ωB97M-V/SMD//B3LYP-D4 with no outer waters predicts that ligand substitution in water ([VOF<sub>2</sub>(H<sub>2</sub>O)<sub>3</sub>]⁺ + HF ⇄ [VOF<sub>2</sub>(HF)(H<sub>2</sub>O)<sub>2</sub>]⁺ + H<sub>2</sub>O) (remark: not checked against measurements, and ωB97M-V/SMD's mean absolute error on binding constants is 8.1 log units) has a log10 of the equilibrium constant at 25 °C of -4.2 and a standard Gibbs energy of reaction at 25 °C of 24.2 kJ/mol. r2SCAN with half a core hole predicts that an O atom (of a hydroxyl; neighbours Zn at 2.05 Å (which has 4 O), In at 2.10 Å (5 O), Zn at 2.10 Å (4 O); H at 1.042 Å; 1.04 Å from the defect) at interstitial H (charge +1; as a hydroxyl; nearest metals Zn at 2.5 Å, In at 2.6 Å, Ga at 2.6 Å, Zn at 2.6 Å and Zn at 2.8 Å) in amorphous InGaZnO<sub>4</sub> with a low mass density of 4.75 g cm⁻³ (1 eV broadening, energies calibrated against the measured ZnO peak) (remark: such values missed their lab check; a learned potential made the glass; includes a lasting rearrangement of the glass) has an onset of the O K-edge absorption (where the cross-section reaches 0.25 Mb) of 532.88 eV, a centroid of the O K-edge absorption (over 528 to 548 eV) of 540.25 eV, a peak energy of the O K-edge absorption (1st of 3 peaks) of 535.0 eV, a peak energy of the O K-edge absorption (2nd of 3 peaks) of 537.3 eV and a peak energy of the O K-edge absorption (3rd of 3 peaks) of 541.2 eV. HSE06 on r2SCAN geometries predicts that an O atom (bonded to 2 In and 1 Ga at 1.89 to 2.10 Å) in a-In-Ga-O (cation ratio In:Ga = 1:2) (no defects, quench #2) (remark: such values missed their lab check; a learned potential made the glass) has a quadrupole coupling C_Q of ¹⁷O of 5.30 MHz. rev-vdW-DF2 predicts that atomic I adsorbed on Mo/Si-terminated tetragonal MoSi2(110) has a zero-point energy change on adsorption of 0.01 eV, a net Bader charge on the adsorbate of -0.43 e, a work function change on adsorption (one adsorbate per 1.25 nm²) of 0.43 eV and a highest harmonic wavenumber of the adsorbate of 121 cm-1. optB88-vdW//r2SCAN+rVV10 gives pivalic acid adsorbed on clean (110) surface of molybdenum (1.12 nm² surface unit cell) (remark: not checked against measurements) a molecular adsorption energy (negative if bound) of -1.94 eV. PBEsol (partly with r2SCAN force constants) + T-matrix and Boltzmann transport predicts that Sb on Al's site in zinc-blende AlP (space group F-43m) (neutral, 1e20 defects/cm³) (remark: the same calculation in r2SCAN missed its lab check; from a small supercell, whose images affect the defect strongly; the force constants are rough) has a reduction of the lattice thermal conductivity at 300 K of 68 % and an added thermal resistivity at 300 K of 26 m K/kW. DFT (r2SCAN) gives an In atom (bonded to 5 O; to 6 O without the defect; 2.62 Å from the defect) at an O vacancy (charge +2; the missing O was bonded to 2 In and 2 Zn; nearest metals Zn at 2.3 Å, In at 2.6 Å, Zn at 2.8 Å, In at 2.8 Å and Ga at 3.1 Å) in amorphous In-Ga-Zn oxide (In:Ga:Zn = 5:1:3) (remark: not checked against measurements; a learned potential made the glass; includes a lasting rearrangement of the glass; without the cell's charged background, about 0.2 eV higher per unit of positive charge; with the core hole its sign may differ) an initial-state In 1s binding-energy shift (relative to its element's mean in the defect-free film) of 0.07 eV and an initial-state In 1s binding-energy shift (relative to the same atom without the defect) of 0.28 eV. PBE0-D3(BJ)//ωB97X-D3(BJ) predicts that the gas-phase abstraction Pt(MeCp)(CH3)3 + Cl → Pt(MeCp)(CH2)(CH3)2 + HCl (remark: the same calculation in ωB97M-V missed its lab check on transition metals' reaction enthalpies) has a reaction enthalpy at 298 K of -20.8 kJ/mol. r2SCAN+rVV10 predicts that SiMe3(OH) adsorbed on Si(111), with one H on each top Si atom (undissociated, 0.87 molecules/nm²) (remark: not checked against measurements) has an adsorption energy (negative if bound) of -0.27 eV. transition-state theory on r2SCAN+rVV10 predicts that the reaction HfCl4 → HfCl3* + Cl* at a full inhibitor layer of N,N-dimethylaniline (bound by PhNMe2 → C8H10N* + ½ H2; 2.0 per nm²), less one molecule per cell, on bare W(110) (1.48 nm² cell, gas at 10 Pa) (remark: not checked against measurements; from a constrained structure, not a true saddle; with estimated vibrations) has a Arrhenius activation energy of the reaction from the adsorbed state (250 °C) of 0.29 eV, a log10 of the prefactor of the reaction from the adsorbed state in s⁻¹ (250 °C) of 13.1, a log10 of the rate constant of the reaction from the adsorbed state in s⁻¹ (250 °C) of 10.3, a log10 of the reverse rate constant in s⁻¹ (250 °C) of 12.7 and a log10 of the forward rate per site in s⁻¹, ignoring the reverse reaction (250 °C) of 4.1. DFT (r2SCAN) gives tetragonal tungsten silicide (space group I4/mmm, tetragonal) (remark: not checked against measurements) a ballistic conductance per area (across the (001) plane) of 0.135 ×10¹⁵ S/m², a ballistic conductance per area (across the (100) plane) of 0.129 ×10¹⁵ S/m², a ballistic conductance per area (across the (110) plane) of 0.132 ×10¹⁵ S/m², a ballistic conductance per area (across the (101) plane) of 0.146 ×10¹⁵ S/m², a ballistic conductance per area (across the (111) plane) of 0.140 ×10¹⁵ S/m² and a ballistic conductance per area (mean over all planes) of 0.146 ×10¹⁵ S/m². rev-vdW-DF2 gives CCHCC/Rh(211) a shortest bond from adsorbate C to surface Rh of 2.03 Å, a longest C-C bond length within the adsorbate of 1.50 Å and a C-H bond length within the adsorbate of 1.10 Å. ωB97M-V//ωB97X-D3(BJ) predicts that the gas-phase protolysis Ru(CH3)Cp(CO)2 + HI → RuCpI(CO)2 + CH4 has a Eckart tunneling factor at the highest transition state (100 °C) of 3.1, a Eckart tunneling factor at the highest transition state (200 °C) of 1.9, a Eckart tunneling factor at the highest transition state (300 °C) of 1.5 and a Eckart tunneling factor at the highest transition state (400 °C) of 1.4. RPBE//r2SCAN+rVV10 gives the removal of one surface atom as H2O(g) on initially bare a-HfO<sub>2</sub> with 7.5 HBr adsorbed per nm² (surface unit cell of 1.20 nm²) (remark: not checked against measurements; a rebuilt layer, which a real surface needn't reach; an upper bound; one patch of a glass that a learned potential made) a removal energy (at the easiest site found, with any ligands taken from the surface) of 0.66 eV. DFT (r2SCAN) gives V_O + 2 H near the amorphous SiO<sub>2</sub>/amorphous InGaZnO<sub>4</sub> interface, model 2 (distance from interface 1 into the amorphous InGaZnO<sub>4</sub>: 3.2 Å) (remark: one site in one model; a nearby site is lower; a lower state of another sort isn't counted; a lower structure may be missing; the passivant doesn't stay bonded at the defect; binding against interstitial H probably comes from the glass's unlike sites, not an attraction; the defect moves or rebonds away from this site; an unsure charge correction; its depth differs with its charge; not checked against measurements) a binding energy (positive if bound) relative to 2 separate atoms of interstitial H 5.0 Å into the amorphous InGaZnO4 (Fermi level at mid-gap of amorphous InGaZnO4) of 1.32 eV. DFT (PBEsol) gives charge-compensated Ga-doped tetragonal Hf<sub>0.5</sub>Zr<sub>0.5</sub>O<sub>2</sub> (P42/nmc) with Ga on 6.25% of cation sites and vacancies on 1.56% of O sites (on a (111) polar-phase template at 0% epitaxial strain, in its own energetically favored orientation, one Hf<sub>15</sub>Zr<sub>15</sub>Ga<sub>2</sub>O<sub>63</sub> quasirandom configuration) (remark: not checked against measurements; the tetragonal cell is distorted, and is tetragonal only on average) a shortest edge of the pseudocubic cell of 5.051 Å, a middle edge of the pseudocubic cell of 5.061 Å and a longest edge of the pseudocubic cell of 5.178 Å. LAK ΔSCF on r2SCAN geometries predicts that a Ga atom (neighbours O at 1.79, 1.86 and 1.87 Å; H at 1.61 Å; nearest metal In at 2.99 Å; 1.61 Å from the defect) at an O vacancy holding two H (charge +2; as one H on metal and a hydroxyl; the missing O was bonded to 1 In and 2 Ga; nearest metals In at 1.8 Å, Ga at 1.8 Å, Ga at 2.7 Å, Ga at 2.9 Å and Ga at 3.5 Å) in a-In-Ga-O (cation ratio In:Ga = 3:1) (remark: not checked against measurements; a learned potential made the glass; without the cell's charged background, about 0.2 eV higher per unit of positive charge) has a core-level Ga 2p binding-energy shift (relative to its element's mean in the defect-free film) of 0.01 eV. PBE0-D3(BJ) gives gaseous AlMe2(GeH3) a Al-C distance (centre to ligand) of 1.954 Å, a Al-Ge distance (centre to ligand) of 2.476 Å, an intrinsic atomic orbital charge on the central Al of 0.96 e and a Bader charge on the central Al of 2.19 e. rev-vdW-DF2 gives an ordered monolayer of the silanetriol C11H26O3Si (O-H* + R-Si(OH)3 → O-Si(OH)2R* + H2O, R = undecyl) on (101) surface of α-cristobalite SiO<sub>2</sub> with a single-silanol density of 4.9 nm⁻² (2.45 × 10¹⁴ molecules/cm², 1 per cell) (remark: this kind of calculation missed its lab check; such changes were mostly too negative; the silanes aren't cross-linked) a change in work function on coating (the step in the vacuum level, with no band bending) of -0.01 eV. ωB97M-V/SMD//B3LYP-D4 with 12 explicit outer waters predicts that aqueous [WO2(C2H3O2)(OH)2(H2O)]⁻ (octahedral, singlet, ligand bound by 1 carboxyl O; ligand, in any protonation state: acetate) has a total intrinsic atomic orbital charge on the outer waters of -0.18 e. r2SCAN with HSE06 band edges gives Re on Zn's site in wurtzite ZnO (space group P63mc) (remark: spin-orbit coupling matters here, and is left out; less sure for a partly filled d or f shell; a charge may not be stable; an unsure finite-size correction; the host's gap may be too narrow) a transition level above valence band (+4/+3) of 0.16 eV and a transition level below conduction band (+4/+3) of 2.38 eV. binary-encounter-Bethe (BEB) theory on Hartree-Fock orbitals with an ωB97M-V threshold gives gaseous SiH(NH2)2 (name: diamidohydridosilicon) (remark: not checked against measurements) a total electron-impact ionization cross section at 50 eV of 8.50 Å², a total electron-impact ionization cross section at 70 eV of 8.86 Å², a total electron-impact ionization cross section at 100 eV of 8.53 Å², a total electron-impact ionization cross section at 200 eV of 6.66 Å², a total electron-impact ionization cross section at 500 eV of 3.86 Å² and a total electron-impact ionization cross section at 1000 eV of 2.33 Å². DLPNO-CCSD(T)/CBS//B3LYP-D4 plus ωB97M-V/SMD solvation gives aqueous acid attack by H<sub>3</sub>O⁺ on cluster-modeled AlN (Al(OH)<sub>2</sub>(H<sub>2</sub>O)-NHAl(OH)<sub>2</sub>(H<sub>2</sub>O)) with hydrolytic Al-N bond rupture (hydrolysis reaction, 3 additional explicit waters, etchant concentration 1 mol/L) (remark: this method missed its lab check; the metal has fewer neighbors than in many solids, so may react far more easily than its film; the metal may hold too few waters; ωB97M-V's barriers on metals are below measured ones; forms with a further bridge, which can be much lower, were left out) a Gibbs energy barrier at 25 °C (largest rise from the reactants or any minimum reached first) of 64.3 kJ/mol and a log10 of the Eyring rate per bond in s⁻¹ (25 °C, 1 mol/L of etchant) of 1.5. DFT (PBEsol) gives an adsorbed ruthenium cluster of 2 atoms on the clean Ti-terminated TiN(111) surface (most favorable adsorption geometry found, cluster unreacted with the surface) (remark: the same calculation in r2SCAN+rVV10 missed its lab check; includes a change of the slab's own moment; the program warned about an electronic state; the slab's magnetism may be an artefact) a binding energy per atom against isolated adatoms (positive if bound) of -0.01 eV and an energy to detach one atom as an isolated adatom of -0.02 eV. transition-state theory on rev-vdW-DF2//r2SCAN+rVV10 predicts that HfCl4 adsorbed on a full inhibitor layer of ethanethiol (bound by EtSH → C2H5S* + ½ H2; 6.1 per nm²) on clean (111) surface of copper (A = 1.48 nm², P = 10 Pa) (remark: not checked against measurements; with estimated vibrations) has a log10 of the equilibrium fractional coverage by the intact molecule, ignoring reactions (250 °C) of -10.9. RPBE//r2SCAN+rVV10 gives the reaction Li* + F* + NH3(g) → Li vacancy + LiF(NH3)(g) at a top Li atom (originally bonded to 5 F) on (100) LiF (surface unit cell of 1.18 nm²) (remark: not checked against measurements) an overall reaction energy per atom removed of 2.41 eV. scalar-relativistic CCSD(T) gives an isolated pair of neutral H and Cl atoms (lowest electronic state found, head-on collision, by centre-of-mass energy) (remark: not checked against measurements) a distance of closest approach (at 1 eV) of 0.883 Å, a distance of closest approach (at 3 eV) of 0.842 Å, a distance of closest approach (at 10 eV) of 0.745 Å, a distance of closest approach (at 30 eV) of 0.605 Å, a distance of closest approach (at 100 eV) of 0.4148 Å and a distance of closest approach (at 300 eV) of 0.2433 Å. r2SCAN on r2SCAN+rVV10 geometries gives a Cl atom (bonded to Hf) of intact adsorbed HfCl4 on pristine iridium (111) substrate (surface concentration Γ = 0.98 nm⁻²) (remark: a charge-transfer final state, so the main line may lie higher) a Bader charge of Cl (with the core hole, counting its charge) of 0.05 e and an adsorbate's gain of Bader electrons with the core hole (which overstates the charge transfer) of 0.63. a collision-limit estimate on PBE0-D3(BJ) predicts that the gas-phase reaction PMe3 → PMe2 + Me (remark: not checked against measurements) has a log10 of an upper bound on the high-pressure rate constant in s⁻¹ (200 °C) of -14.1, a log10 of an upper bound on the high-pressure rate constant in s⁻¹ (300 °C) of -8.4 and a log10 of an upper bound on the high-pressure rate constant in s⁻¹ (400 °C) of -4.3. rev-vdW-DF2 predicts that Al(CH<sub>3</sub>)<sub>2</sub>Cl<sub>2</sub>(a) → Al(CH<sub>3</sub>)Cl<sub>2</sub>(a) + CH<sub>3</sub>(a), Al<sub>3</sub>Sc(111), Al/Sc termination (remark: this method puts whole depositions too far uphill) has a reaction energy (each species adsorbed separately) of -0.29 eV. ωB97M-V/SMD//B3LYP-D4 predicts that the aqueous cleavage of the Si-H bond of Si(SiH3)(PH2)(OH)-H (a cluster model of silicon with phosphorus) by HF2⁻ (3 extra explicit H2O, [etchant] = 1 M, associative pathway) (remark: this method missed its lab check) has a Gibbs energy of the reactant complex relative to the separated reactants (25 °C) of 23.7 kJ/mol, a Gibbs energy of the first transition state relative to the separated reactants (Si-F forms, 25 °C) of 54.1 kJ/mol, a Gibbs energy of the intermediate relative to the separated reactants (adduct, 25 °C) of 32.9 kJ/mol, a Gibbs energy of the second transition state relative to the separated reactants (Si-H breaks and H transfer, 25 °C) of 57.1 kJ/mol and a Gibbs energy of the product complex relative to the separated reactants (25 °C) of -83.1 kJ/mol. DFT (r2SCAN) predicts that oxygen vacancy near the a-Al<sub>2</sub>O<sub>3</sub>/a-In<sub>3</sub>GaZn<sub>2</sub>O<sub>8</sub> interface (2.2 Å into the amorphous Al2O3 from interface 1, total charge 0, reaction: the O vacancy + H2 → 2 H on its cations) (remark: one path at one site in one model; may include a change elsewhere in the stack; not checked against measurements) has a reverse barrier of 0.28 eV.